First-principles data

hexagonal BaCdBO$_3$F [No. 174], in the unit cell of BaZnBO$_3$F by r2SCAN+D3(BJ)-ATM (remark: without LO-TO splitting) → highest zone-center phonon 1314 cm-1
trigonal Co$_3$PtNi$_2$ [No. 156] by DFT (PBEsol) → formation energy 0.06 eV/atom
rhombohedral Al$_8$PAs$_7$ [No. 160] by DFT (PBEsol) (remark: without LO-TO splitting) → highest zone-center phonon 438 cm-1
rhombohedral CrCu$_3$Te$_3$Se [No. 160] by hybrid DFT (HSE06) → formation energy -0.19 eV/atom
tetragonal FeCu$_4$S$_4$ [No. 121], +1% uniaxial strain parallel to [001] by HISS → density of states within about 0.2 eV of the Fermi level 0.258 states/eV per atom, spin polarisation near the Fermi level 90.36 %, largest spin moment on one atom 3.696 μB, energy relative to the unstrained cell 0.333 meV/atom, uniaxial stress, positive in tension 0.588 GPa
InAl7N5AsP2 [Pm], -1% uniaxial strain along [010] by DFT (PBEsol) → energy relative to the unstrained cell 0.772 meV/atom, uniaxial stress, positive in tension -1.236 GPa
calcium titanate-type magnesium aluminate, uniaxial [001] strain of +1%, laterally clamped by TM → energy relative to the unstrained cell 0.971 meV/atom, uniaxial stress, positive in tension 4.080 GPa
hexagonal C$_6$N$_6$O$_3$ [No. 176], at p = 1 GPa by HSE06+D3(BJ) (remark: without LO-TO splitting) → highest zone-center phonon 2338 cm-1
rhombohedral Hf$_3$ZrNi$_2$Ga$_6$ [No. 160] by DFT (PBEsol) → longitudinal speed of sound in a polycrystal 4.959 km/s, transverse speed of sound in a polycrystal 2.816 km/s, elastic Debye temperature 373.4 K
tetragonal BeNaAgSiSe$_4$ [No. 82], -1.6% uniaxial strain parallel to [110] by RS-DDH → computed band gap 2.80 eV
tetragonal HfZr$_4$Au [No. 123] by hybrid DFT (HSE06) → formation energy -0.16 eV/atom
tetragonal LaCuAl$_2$Ga [No. 107], -3% equibiaxial strain in (001) by r2SCAN+SOC → volume 18.7 Å³/atom
TiVN [P4/mmm], on the lattice of TiTaN by DFT-LDA → density of states within about 0.2 eV of the Fermi level 0.554 states/eV per atom, mean Fermi velocity 2.455 10⁵ m/s
trigonal InSnSb [No. 156], +1.5% uniaxial strain parallel to [0001] by DFT-LDA (remark: doubtful) → energy relative to the unstrained cell 0.991 meV/atom
tetragonal Sr$_2$CuAuO$_4$ [No. 123] by DFT (r2SCAN) → magnetic moment 0.03 μB/atom
orthorhombic Hf$_2$SnGeO$_8$ [No. 35] by DFT (PBEsol) → transverse speed of sound in a polycrystal 3.587 km/s, elastic Debye temperature 525.8 K
cubic Cu$_3$Cd [No. 221], in the unit cell of Au$_3$Cd by WC → density of states within about 0.2 eV of the Fermi level 0.360 states/eV per atom
ilmenite CdSnO3 [R-3], +2.4% biaxial strain in the (10-10) plane by DFT (PBEsol) (remark: without LO-TO splitting) → highest zone-center phonon 581 cm-1
monoclinic Ba$_3$La$_3$AlGa$_2$Si$_3$ [No. 5], in the unit cell of Ca$_3$La$_3$AlGa$_2$Si$_3$ by HSEsol → density of states within about 0.4 eV of the Fermi level 0.434 states/eV per atom
hexagonal TaRhCo [No. 194], -1.5% equibiaxial strain in (0001) by hybrid DFT (HSE06) (remark: without LO-TO splitting) → highest zone-center phonon 255 cm-1
tetragonal FeRh$_2$In [No. 123], at p = 6 GPa by DFT (PBEsol) → volume 14.2 Å³/atom
rhombohedral ZnHfO$_3$ [No. 148] by hybrid DFT (HSE06) → volume 11.5 Å³/atom
tetragonal ScTiPt$_4$Al$_2$ [No. 123], in the unit cell of ScTiNi$_4$Al$_2$ by MACE-MPA-0 (machine-learned potential) → lowest optical phonon at the zone centre (negative if imaginary) 57.83 cm⁻¹
tetragonal ScHf$_2$Ir$_3$ [No. 123] by PET-OMAD-S (machine-learned potential) → lowest optical phonon at the zone centre (negative if imaginary) 59.75 cm⁻¹